Within r²SCAN, a dilute Al solute in Mo2N in I41/amd (remark: it replaces Mo; with a chemical potential of 0.0 eV for the replaced atom) is found to have an enthalpy of dissolution of the solute from its elemental form of -0.43 eV.

A dilute Ba solute in Al3TiN4 in Pm-3m, no. 221 was studied in r²SCAN (remark: it replaces Al; with a chemical potential of -2.23 eV for the replaced atom), where its enthalpy of dissolution of the solute from its elemental form equals 5.26 eV.